crystal	system	functional	remark	⁶⁹Ga isotropic hyperfine coupling constant [MHz]	smallest-magnitude principal value of the ⁶⁹Ga hyperfine tensor [MHz]	intermediate-magnitude principal component of the gallium-69 hyperfine interaction [MHz]	gallium-69 principal hyperfine parameter A of largest magnitude [MHz]
amorphous InGaZnO4	Ga atom (neighbours O at 1.89, 1.93, 1.99, 2.03, 2.05 and 2.11 Å; nearest metal Ga at 2.86 Å; 4.51 Å from the defect) at an O vacancy (charge +1; the missing O was bonded to 2 Ga and 1 Zn; nearest metals Ga at 1.7 Å, Ga at 1.8 Å, Zn at 2.0 Å, In at 3.7 Å and Zn at 3.8 Å)	HSE06 on r2SCAN geometries	not checked against measurements; a learned potential made the glass; this method's Ga and In couplings were 30 to 70% too small in two measured radicals; the isotropic part lacks core polarization; this form is never the stable one in HSE06	38.0	36.6	36.7	40.7
amorphous gallium zinc oxide with an atomic Ga:Zn ratio of 5:1	Ga atom (neighbours O at 1.82, 1.86 and 1.93 Å; nearest metal Ga at 3.13 Å; 1.81 Å from the defect) with the most spin in its sphere at an O vacancy (charge +1; the missing O was bonded to 3 Ga; nearest metals Ga at 1.8 Å, Ga at 2.0 Å, Ga at 2.3 Å, Ga at 3.2 Å and Ga at 3.7 Å)	HSE06 on r2SCAN geometries	not checked against measurements; a learned potential made the glass; this method's Ga and In couplings were 30 to 70% too small in two measured radicals; the isotropic part lacks core polarization; this form is never the stable one in HSE06	2387	2313	2314	2532
amorphous Ga2O3	Ga atom (neighbours O at 1.85, 1.87 and 1.91 Å; nearest metal Ga at 2.93 Å; 1.68 Å from the defect) with the most spin in its sphere at an O vacancy (charge +1; the missing O was bonded to 3 Ga; nearest metals Ga at 1.7 Å, Ga at 2.1 Å, Ga at 2.4 Å, Ga at 2.6 Å and Ga at 3.3 Å)	HSE06 on r2SCAN geometries	not checked against measurements; a learned potential made the glass; this method's Ga and In couplings were 30 to 70% too small in two measured radicals; the isotropic part lacks core polarization; this form is never the stable one in HSE06	2944	2861	2865	3107
amorphous indium gallium oxide with an atomic In:Ga ratio of 1:5	Ga atom (neighbours O at 1.88, 1.89, 1.94, 1.98 and 1.99 Å; nearest metal Ga at 2.80 Å; 2.9 Å from the defect) at interstitial H (charge 0; as H on metal; nearest metals Ga at 2.1 Å, Ga at 2.2 Å, Ga at 2.9 Å, Ga at 2.9 Å and In at 3.1 Å)	HSE06 on r2SCAN geometries	a learned potential made the glass; the structure isn't a minimum in HSE06; this method's Ga and In couplings were 30 to 70% too small in two measured radicals; the isotropic part lacks core polarization; this form is never the stable one in HSE06	-24.1	-23.5	-24.3	-24.5